We ran HSE06 on r²SCAN geometries on an O atom (neighbours Ga at 1.91 Å (which has 4 O), Ga at 1.96 Å (5 O), In at 2.15 Å (4 O); 5.92 Å from the defect) at an O vacancy holding one H (charge 0; as H on metal; the missing O was bonded to 3 Ga; nearest metals Ga at 1.6 Å, Ga at 2.2 Å, Ga at 2.6 Å, Ga at 2.8 Å and Ga at 3.1 Å) in amorphous In-Ga oxide (In:Ga = 1:2) (remark: a learned potential made the glass; this form is never the stable one in HSE06) and found that its N_s↑ − N_s↓ in the atom's PAW sphere is 0.006 electrons and its p-orbital spin population in the atom's PAW sphere is 0.065 electrons.
When an O atom (bonded to 1 Ga and 3 Zn; 3.77 Å from the defect) at interstitial H (charge +1; as a hydroxyl; nearest metals Zn at 2.5 Å, Ga at 2.5 Å, Zn at 2.6 Å, Zn at 2.9 Å and Zn at 3.1 Å) in non-crystalline Ga-Zn oxide of metal composition Ga:Zn = 1:2 is calculated with r²SCAN (remark: not checked against measurements; a learned potential made the glass; without the cell's charged background, about 0.2 eV higher per unit of positive charge; with the core hole its sign may differ), the initial-state oxygen 1s core-electron binding energy minus its mean value in the film without defects is 0.28 eV and the O 1s BE shift (initial state only, same atom, defective minus pristine) is 0.00 eV.
We ran r²SCAN on HSE06 geometries on Zn on Ga's site next to interstitial H in β-Ga2O3 in C2/m (charge +1, spin 1/2, on the Ga site with 4 O at a mean 1.84 Å, about C1 symmetry, nucleus: Ga with 4 O at 1.81 to 1.91 Å, 1.91 Å from the atom with the most spin) (remark: the isotropic part lacks core polarization; in a test radical the isotropic part was over 25% off the all-electron value) and found that its gallium-69 contact hyperfine constant is -65.6 MHz and its axial hyperfine coupling constant b of ⁶⁹Ga (with A∥ = a + 2b) is -1.26 MHz.
When CoCl₂* → CoCl* + Cl* on Co-precovered Co/Si-terminated CoSi(100) (20.5 Co/nm²) (cell cross-section 1.17 nm^2) is calculated with optB88-vdW//rev-vdW-DF2 (remark: the same calculation in rev-vdW-DF2 missed its lab check on clean surfaces' barriers), the activation energy of the reverse reaction from the separately adsorbed products is 0.13 eV, the energy of the activated complex relative to the reactant in the gas phase is -4.21 eV and the change in apparent activation energy relative to the clean surface, both measured from the gas phase is -1.00 eV.
When the gas-phase abstraction Ni(N,N,N',N'-tetramethylethylenediamine)Cl₂ + NH₂ → Ni(CH₃N(CH₂)CH₂CH₂N(CH₃)CH₃)Cl₂ + NH₃ (tmeda: tetramethylethylenediamine) is calculated with transition-state theory with Eckart tunneling on PW6B95-D3(BJ)//ωB97X-D3(BJ) (ωB97X-V for some structures) (remark: not checked against measurements; spin-contaminated), the decadic logarithm of the reaction rate constant in cm³ per molecule per second at 100 °C in the high-pressure limit is -17.9, the decadic logarithm of the reaction rate constant in cm³ per molecule per second at 200 °C in the high-pressure limit is -17.3, the decadic logarithm of the reaction rate constant in cm³ per molecule per second at 300 °C in the high-pressure limit is -16.8 and the decadic logarithm of the reaction rate constant in cm³ per molecule per second at 400 °C in the high-pressure limit is -16.4.
We ran RPBE on SnAg₃ in Pmmn (D0a, cell axes b < c < a, (001) plane sheared toward [010], stress-free in all other components) (remark: not checked against measurements) and found that its engineering shear strain at peak shear stress is 11.5 %.
When a Se vacancy with one H atom added, near the a-Al₂O₃/ML-WSe₂ interface (1.6 Å from interface 1, on the WSe₂ monolayer side) is calculated with HSE06+D3(BJ) (remark: one site in one model; the passivant doesn't stay bonded at the defect; the defect moves or rebonds away from this site; its depth differs with its charge; this method missed its lab check), the one third of the trace of the 183W hyperfine tensor A, atom with the most spin, charge state 0 is -16.1 MHz.
When Al(C₂H₅)₃ adsorbed on the CH₂CHCH₂-precovered (2.9 nm⁻²), Al/Ir-terminated IrAl(110) surface (cell cross-section 1.02 nm^2) is calculated with r²SCAN+rVV10//rev-vdW-DF2 (remark: the same calculation in rev-vdW-DF2 missed its lab check on clean surfaces; an adsorbed state may be short-lived; it may split as it lands; a bond is so stretched that an adsorbate may be little more than its pieces), the coverage-induced change in adsorption energy from the clean surface (positive if weaker) is 1.10 eV.
We ran rev-vdW-DF2 on r²SCAN+rVV10 geometries on one N2 molecule in silicon-rich hydrogenated amorphous silicon nitride (SiN:H) with 13% H (modelled as Si52N56H16) (at one cell's lowest site, centred 2.54 Å from the nearest atom of the undisturbed glass, closest contact N to H 2.44 Å) (remark: not checked against measurements; the glass is a bond-switching model; for the intact gas, which may also react with the glass) and found that its E(host + dissolved gas) − E(host) − E(free gas) is -0.15 eV.
We ran RPBE//rev-vdW-DF2 on SiCl₃OH on the Si-terminated tetragonal WSi₂(112) surface at an initial O coverage of 12.9 atoms/nm² (cell cross-section 1.24 nm^2) (remark: the same calculation in rev-vdW-DF2 missed its lab check on clean surfaces; the surface itself rearranges; it may split as it lands; may include a further rebuilding of the surface; it binds differently on the clean surface) and found that its coverage-induced change in adsorption energy from the clean surface (positive if weaker) is -0.15 eV.
We ran DD-r²SCAN on Ta on Hf's site next to interstitial H in monoclinic HfO2 in P21/c (in its lowest form at each charge) (remark: not checked against measurements) and found that its V_rel (q = -1, E_F = VBM) is 2.1 Å³ and its relaxation volume in charge state -1 with the Fermi level at the conduction band minimum is 0.8 Å³.
When vacancy-compensated La-doped Pca2₁ ZrO₂, La on 6.25% of cation sites and vacancies on 1.56% of O sites (epitaxially strained to the (001) plane of the polar phase at +2% biaxial strain, in its own lowest-energy orientation, single Zr₃₀La₂O₆₃ SQS) is calculated with r²SCAN (remark: not checked against measurements), the relative energy (polar Pca2_1 film = 0) is -13.8 meV per formula unit.